crystal, space group, functional, result
Fe4NiCo3, Im-3m, r2SCAN, formation energy -0.16 eV/atom
CsO, Cmce, r2SCAN, static dielectric constant 8.5